RhHg2 (P4/mmm) by r2SCAN meta-GGA → electric field gradient V_zz at Hg 40.6 ×10²¹ V/m², (V_xx − V_yy)/V_zz at the Hg site 0.83, Hg NQCC (absolute value) 380 MHz, highest nuclear quadrupole resonance frequency of mercury 211 MHz
Ba8IrPdAu2 (P2/m, #10) by r2SCAN meta-GGA → electric field gradient V_zz at Au 8.01 ×10²¹ V/m², (V_xx − V_yy)/V_zz at the Au site 0.48, Au NQCC (absolute value) 106 MHz, highest nuclear quadrupole resonance frequency of gold 54.9 MHz
Sr2CaPd6PtB2 (R-3m, #166) by r2SCAN meta-GGA → electric field gradient V_zz at Pt -31.8 ×10²¹ V/m², (V_xx − V_yy)/V_zz at the Pt site 0.00
SrPt2Au3 (P6/mmm) by r2SCAN meta-GGA → electric field gradient V_zz at Pt -12.9 ×10²¹ V/m², (V_xx − V_yy)/V_zz at the Pt site 0.00
SrMnIrAs2 (I-4m2, #119) by r2SCAN meta-GGA → electric field gradient V_zz at Ir 8.87 ×10²¹ V/m², (V_xx − V_yy)/V_zz at the Ir site 0.01, Ir NQCC (absolute value) 175 MHz, highest nuclear quadrupole resonance frequency of iridium 87.5 MHz
CuPt-type PtAg by r2SCAN meta-GGA → electric field gradient V_zz at Pt -2.58 ×10²¹ V/m², (V_xx − V_yy)/V_zz at the Pt site 0.00
La2AuO4 (I4/mmm, #139) by r2SCAN meta-GGA → electric field gradient V_zz at Au 33.0 ×10²¹ V/m², (V_xx − V_yy)/V_zz at the Au site 0.00
ScRh2IrB (P4/mmm, #123) by r2SCAN meta-GGA → electric field gradient V_zz at Ir -20.7 ×10²¹ V/m², (V_xx − V_yy)/V_zz at the Ir site 0.00, Ir NQCC (absolute value) 408 MHz, highest nuclear quadrupole resonance frequency of iridium 204 MHz, electric field gradient V_zz at B -0.30 ×10²¹ V/m²
Ba2RhIr3Sn4 (P-4m2, #115) by r2SCAN meta-GGA → electric field gradient V_zz at Rh 1.45 ×10²¹ V/m²
OsC3O3I2 (C2/m, #12) by r2SCAN+rVV10 → electric field gradient V_zz at Os -10.1 ×10²¹ V/m², (V_xx − V_yy)/V_zz at the Os site 0.31, Os NQCC (absolute value) 210 MHz, highest nuclear quadrupole resonance frequency of osmium 107 MHz
Ca2Rh4PtSb3 (P-4m2) by r2SCAN meta-GGA → electric field gradient V_zz at Pt -2.24 ×10²¹ V/m², (V_xx − V_yy)/V_zz at the Pt site 0.00
TaIrSi (Pnma) by r2SCAN meta-GGA → electric field gradient V_zz at Ir -4.83 ×10²¹ V/m², (V_xx − V_yy)/V_zz at the Ir site 0.97
Zr3IrPd2 (Cmmm, #65) by r2SCAN meta-GGA → electric field gradient V_zz at Ir 2.62 ×10²¹ V/m², (V_xx − V_yy)/V_zz at the Ir site 0.67, Ir NQCC (absolute value) 51.8 MHz, highest nuclear quadrupole resonance frequency of iridium 27.8 MHz
Ba3RhAu (P21/m) by r2SCAN meta-GGA → electric field gradient V_zz at Au -5.86 ×10²¹ V/m², (V_xx − V_yy)/V_zz at the Au site 0.98, Au NQCC (absolute value) 77.4 MHz, highest nuclear quadrupole resonance frequency of gold 44.5 MHz
CaFe2AsN (Cmcm) by r2SCAN meta-GGA → electric field gradient V_zz at As -2.40 ×10²¹ V/m², (V_xx − V_yy)/V_zz at the N site 0.01
HgCdSe2 (P3m1) by r2SCAN+rVV10 → electric field gradient V_zz at Hg -0.40 ×10²¹ V/m², (V_xx − V_yy)/V_zz at the Hg site 0.00, Hg NQCC (absolute value) 3.78 MHz, highest nuclear quadrupole resonance frequency of mercury 1.89 MHz
PdPt2Bi (Imma, #74) by r2SCAN meta-GGA → electric field gradient V_zz at Pt -18.5 ×10²¹ V/m², (V_xx − V_yy)/V_zz at the Pt site 0.69
MgPtIrO6 (P-31c) by r2SCAN meta-GGA → electric field gradient V_zz at Ir 6.47 ×10²¹ V/m², (V_xx − V_yy)/V_zz at the Ir site 0.04
Cu3AuS2 (R-3m, #166) by r2SCAN meta-GGA → electric field gradient V_zz at Au -49.9 ×10²¹ V/m², (V_xx − V_yy)/V_zz at the Au site 0.00
CaIrSi2 (Cmcm, #63) by r2SCAN meta-GGA → electric field gradient V_zz at Ir 17.2 ×10²¹ V/m², (V_xx − V_yy)/V_zz at the Ir site 0.67
Sc2IrPtAl4 (Amm2) by r2SCAN meta-GGA → electric field gradient V_zz at Ir -5.73 ×10²¹ V/m², (V_xx − V_yy)/V_zz at the Ir site 0.83, Ir NQCC (absolute value) 113 MHz, highest nuclear quadrupole resonance frequency of iridium 62.8 MHz, electric field gradient V_zz at Pt 11.7 ×10²¹ V/m², (V_xx − V_yy)/V_zz at the Pt site 0.53
TbIrGe2 (Immm) by r2SCAN meta-GGA → electric field gradient V_zz at Ir -15.5 ×10²¹ V/m², (V_xx − V_yy)/V_zz at the Ir site 0.76, Ir NQCC (absolute value) 306 MHz, highest nuclear quadrupole resonance frequency of iridium 167 MHz
Pt3CuB (R-3m, #166) by r2SCAN meta-GGA → electric field gradient V_zz at Pt -10.9 ×10²¹ V/m², (V_xx − V_yy)/V_zz at the Pt site 0.13
NaPb2IrO6 (R3) by r2SCAN meta-GGA → electric field gradient V_zz at Ir -4.34 ×10²¹ V/m², (V_xx − V_yy)/V_zz at the Ir site 0.00